Computed values

a Si dangling bond (backed by two Si and one O) near the interface of HfO2/SiO2 on Si(001) (model 2), 0.5 Å into the Si from interface 1, the upper (001) face of Si against SiO2, total charge 0, reaction: Si• + HCl → Si-Cl + H by HSE06 (remark: one path at one site in one model; not checked against measurements) => initial-state energy, E_IS, with the lone neutral dangling bond and HCl in the gas phase as the energy zero 0.01 eV, energy at the top of the minimum-energy path relative to the unreacted neutral dangling bond and isolated HCl 0.59 eV, final-state energy relative to the isolated neutral dangling bond and gas-phase HCl 0.11 eV, ΔE(∞), reactants and products each at infinite separation 0.05 eV
InGaZnO4 in the amorphous phase, In atom (neighbours O at 2.05, 2.12, 2.23 and 2.29 Å; nearest metal Zn at 3.17 Å; 3.93 Å from the defect) at an O vacancy holding one H (charge 0; as H on metal; the missing O was bonded to 3 In; nearest metals In at 2.0 Å, In at 2.2 Å, In at 2.3 Å, Zn at 3.1 Å and In at 3.1 Å) by LAK on r2SCAN geometries (remark: a learned potential made the glass; the structure isn't a minimum in HSE06; it may ionize in a larger cell; this form is never the stable one in HSE06) => s-projected atomic spin population (PAW sphere) 0.024 electrons, p-orbital spin population in the atom's PAW sphere 0.021 electrons, d-projected spin population within the atomic PAW sphere 0.007 electrons